Simulation summary

HISS predicts that Ni3Cu2Ga (C2/m, #12) has an electronic density of states near the Fermi level (within about 0.4 eV) of 0.244 states/eV per atom.
r2SCAN predicts that LaAu4 (I4/mmm, #139) has an electronic density of states near the Fermi level (within about 0.4 eV) of 0.341 states/eV per atom, a Voigt–Reuss–Hill shear modulus of 16.04 GPa, an isotropic Young's modulus in the Voigt–Reuss–Hill (VRH) scheme of 45.78 GPa, an elastic constant C11 of 146.2 GPa, an elastic constant C12 of 98.71 GPa and an elastic constant C13 of 79.79 GPa.
r2SCAN gives MgAgLa4HgSn (Pmmm, #47) an electronic density of states near the Fermi level (within about 0.4 eV) of 0.907 states/eV per atom and a largest normal-mode wavenumber at the simulation cell's Brillouin-zone center of 195.6 cm⁻¹.
AM05 gives Sc3RhGaAl2Sn2 (Amm2) an electronic density of states near the Fermi level (within about 0.4 eV) of 0.391 states/eV per atom.
r2SCAN gives a neutral Ta-on-Mo antisite defect (Ta_Mo) in TaNbMoP3 (Amm2, #38) (calculated in a cell of 30 atoms) an electronic density of states near the Fermi level (within about 0.4 eV) of 0.287 states/eV per atom.
HSE06 predicts that Hg substituting for Ga in Y2CuGa (P4/mmm) (1 in 8) has an electronic density of states near the Fermi level (within about 0.4 eV) of 0.519 states/eV per atom.
AM05 predicts that Pd5Al2 (C2/c, #15) has an electronic density of states near the Fermi level (within about 0.4 eV) of 0.392 states/eV per atom.
optB88-vdW predicts that a neutral W vacancy (V_W) (next to 4 Ta and 4 W) in TaW2Mo (Pmmm, #47) (calculated in a cell of 32 atoms) has an electronic density of states near the Fermi level (within about 0.4 eV) of 0.583 states/eV per atom.
LDA gives ZrTi3Se8 (P-3m1) an electronic density of states near the Fermi level (within about 0.4 eV) of 0.350 states/eV per atom.
GAM predicts that Ti5In2Sb (I4/mmm, #139) has an electronic density of states near the Fermi level (within about 0.4 eV) of 0.983 states/eV per atom.
r2SCAN predicts that Ru2PO5 (I4_1/amd, #141) has an electronic density of states near the Fermi level (within about 0.4 eV) of 0.174 states/eV per atom.
HSEsol gives KCuFCl2 (I4/mcm, #140) an electronic density of states near the Fermi level (within about 0.4 eV) of 0.149 states/eV per atom.
TM gives Sr2Au3Ag (Fmmm, #69) an electronic density of states near the Fermi level (within about 0.4 eV) of 0.359 states/eV per atom.
TM predicts that ScNi4Cu (F-43m) has an electronic density of states near the Fermi level (within about 0.4 eV) of 0.958 states/eV per atom.
HISS predicts that substitutional Al on the Ge site (Al_Ge) (site 2 of 3) in scandium digermanide (ScGe2) (C2/c, #15) (substitution level 1/32) has an electronic density of states near the Fermi level (within about 0.4 eV) of 0.307 states/eV per atom.
PBEsol gives AgRh3Ni5 (Fmm2, #42) an electronic density of states near the Fermi level (within about 0.4 eV) of 1.481 states/eV per atom, a spin polarization P close to the Fermi level of -30.63 % and a largest atomic spin magnetic moment of 0.725 μ_B.
optPBE-vdW predicts that a neutral Mn-on-Au antisite in Mn2AuS4 (Fd-3m) (28-atom cell) has an electronic density of states near the Fermi level (within about 0.4 eV) of 0.598 states/eV per atom, a spin polarization P close to the Fermi level of -65.60 %, a total magnetization of the cell of 23.62 μ_B and a largest atomic spin magnetic moment of 3.668 μ_B.
PBEsol predicts that Se substituting for C in rock-salt NbC (Fm-3m) (1 in 16) has an electronic density of states near the Fermi level (within about 0.4 eV) of 0.331 states/eV per atom.
rev-vdW-DF2 predicts that Nb substituting for Ta in HfZrTa2Ge2 (I4mm) (1 in 10) has an electronic density of states near the Fermi level (within about 0.4 eV) of 0.496 states/eV per atom.
PBEsol gives Rh substituting for Fe in L12 FePt3 (Pm-3m) (1 in 8) (remark: not the ground state) an electronic density of states near the Fermi level (within about 0.4 eV) of 1.093 states/eV per atom, a spin polarization P close to the Fermi level of -29.67 %, a total magnetization of the cell of 28.85 μ_B and a largest atomic spin magnetic moment of 3.304 μ_B.
LDA predicts that Rh3Cu (I4/mmm, #139) has an electronic density of states near the Fermi level (within about 0.4 eV) of 1.492 states/eV per atom.
HSE06 gives substitutional O on the F site (O_F) (2-fold site) in AgBF5 (P4/n, #85) (2.5% O substitution) an electronic density of states near the Fermi level (within about 0.4 eV) of 0.163 states/eV per atom.
HISS predicts that FePd4Co3Pt (Cm, #8) has an electronic density of states near the Fermi level (within about 0.4 eV) of 0.301 states/eV per atom, a spin polarization P close to the Fermi level of -39.99 % and a largest atomic spin magnetic moment of 3.502 μ_B.
HISS predicts that Ba2SrAu3Zn6Ga3 (Fmm2, #42) has an electronic density of states near the Fermi level (within about 0.4 eV) of 0.387 states/eV per atom.
N12 predicts that substitutional Al on the Ga site (Al_Ga) in LaCu2GaGe (P4/nmm, #129) (12.5% Al substitution) has an electronic density of states near the Fermi level (within about 0.4 eV) of 0.448 states/eV per atom.
BLYP gives substitutional Se on the S site (Se_S) in Ti2InS (R3m, #160) (substitution level 1/7) an electronic density of states near the Fermi level (within about 0.4 eV) of 0.809 states/eV per atom.
LDA gives Zr substituting for Hf in Hf2GaAl3 (R-3m) (1 in 8) an electronic density of states near the Fermi level (within about 0.4 eV) of 0.371 states/eV per atom.
PBEsol predicts that Ba2Au (Fd-3m) has an electronic density of states near the Fermi level (within about 0.4 eV) of 0.871 states/eV per atom, a Voigt–Reuss–Hill shear modulus of 5.59 GPa, an isotropic Young's modulus in the Voigt–Reuss–Hill (VRH) scheme of 14.61 GPa, an elastic constant C11 of 18.03 GPa, an elastic constant C12 of 9.76 GPa and an elastic constant C44 of 6.85 GPa.
r2SCAN-L predicts that substitutional In on the Si site (In_Si) in iron monosilicide (FeSi) (Pm-3m, #221) (substitution level 1/16) (remark: doubtful: the average over energy may be far from the value at the Fermi level itself, and can even change the other way) has an electronic density of states near the Fermi level (within about 0.4 eV) of 0.279 states/eV per atom.
LAK gives substitutional In on the Zn site (In_Zn) in YRu2Zn2C (P4/mmm, #123) (25% In substitution) an electronic density of states near the Fermi level (within about 0.4 eV) of 0.375 states/eV per atom.
r2SCAN gives IrCo (R3m, #160) (remark: not the ground state) an electronic density of states near the Fermi level (within about 0.4 eV) of 1.049 states/eV per atom, a spin polarization P close to the Fermi level of -37.61 % and a largest atomic spin magnetic moment of 2.109 μ_B.
r2SCAN+SOC predicts that substitutional S on the P site (S_P) (9-fold site) in YbRh6P4 (P3, #143) (substitution level 1/12) has an electronic density of states near the Fermi level (within about 0.4 eV) of 1.317 states/eV per atom.